DFT results

tetragonal Be2TiO4 [I-42d]
functional: r²SCAN
magnetization M: 0.00 μB per atom

orthorhombic CaAg2Cl4 [Cmmm]
functional: r2SCAN+rVV10
magnetization M: 0.00 μB per atom

rhombohedral InGeTe3 [R-3]
functional: HSE06+D3
magnetization M: 0.00 μB per atom

rhombohedral Cd2ScSbO6 [R-3]
functional: HSE06
magnetization M: 0.00 μB per atom

tetragonal CsAuF2 [P4/mmm]
functional: r²SCAN
magnetization M: 0.00 μB per atom

monoclinic LiCdInO3 [C2/m]
functional: r²SCAN
magnetization M: 0.00 μB per atom

cubic CoAlSi [F-43m]
functional: GGA-PBE
magnetization M: 0.00 μB per atom

orthorhombic Cs2As4O7 [Imm2]
functional: r2SCAN+rVV10
magnetization M: 0.00 μB per atom